First-principles data

| Formula | Symmetry | System | Theory | Remark | Result |
|---|---|---|---|---|---|
| PdSeS | Pca21 | - | mBJ | - | calculated ε(lowest unoccupied) − ε(highest occupied) 0.163 eV |
| monoclinic GeSi5C5Sn | Cm | point defect Sb_Si (next to 3 C), site fraction 1/15 | GGA-PBEsol | - | calculated ε(lowest unoccupied) − ε(highest occupied) 0.000 eV |
| Si4Ge3Sn | Pm | Bi substituting for Ge (next to 2 Ge and 2 Si), 8.33% Bi | AM05 | - | calculated ε(lowest unoccupied) − ε(highest occupied) 0.000 eV |
| trigonal ordered CdS0.5Se0.5 | P3m1 | point defect As_S (site 2 of 2), doped with 25% arsenic | HSE | - | calculated ε(lowest unoccupied) − ε(highest occupied) 0.000 eV |
| trigonal ordered In0.25Ga0.75As0.5Sb0.5 | P3m1 | neutral point defect V_As (next to 4 Ga), biaxial ε∥ = +1.6% on (0001), 32 atoms/cell | DFT-LDA | - | calculated ε(lowest unoccupied) − ε(highest occupied) 0.000 eV |
| cubic Li3SrGaTe4 | P-43m | point defect Ti_Ga, site fraction 1/4 | PBE0 | - | calculated ε(lowest unoccupied) − ε(highest occupied) 2.045 eV; max. atomic spin moment ms 0.930 μ_B |
| trigonal HgZn5S3Se3 | P3m1 | point defect Sb_S (next to 3 Hg and 1 Zn), site fraction 1/9 | GGA-PBE | doubtful: the moment doesn't fit the electron count, so bands are partly filled on this k-mesh | calculated ε(lowest unoccupied) − ε(highest occupied) 0.000 eV |
| orthorhombic ordered Ta0.75Nb0.25N | Cmm2 | point defect S_N (next to 2 Nb and 4 Ta), doped with 6.25% sulfur | r2SCAN+SOC | - | calculated ε(lowest unoccupied) − ε(highest occupied) 0.000 eV |
| CrTaO4 | Cmmm | neutral Ta-on-Cr antisite, under -3% of biaxial strain in the (001) plane ({001} on the underlying tetragonal axes), 24-atom cell | GGA-PBE | doubtful: the moment doesn't fit the electron count, so bands are partly filled on this k-mesh | calculated ε(lowest unoccupied) − ε(highest occupied) 0.000 eV |
| Ge2Si3 | R3m | neutral Si vacancy (site 5 of 6), 40-atom cell | r²SCAN | - | calculated ε(lowest unoccupied) − ε(highest occupied) 0.000 eV |
| cubic mercury telluride | F-43m | point defect Sb_Te, doped with 25% antimony | GGA-PBEsol | - | calculated ε(lowest unoccupied) − ε(highest occupied) 0.000 eV |
| 2H-molybdenum disulfide | P6_3/mmc | point defect As_S, doped with 25% arsenic and biaxially strained by +2% in the (0001) plane | PBE0 | - | calculated ε(lowest unoccupied) − ε(highest occupied) 0.000 eV |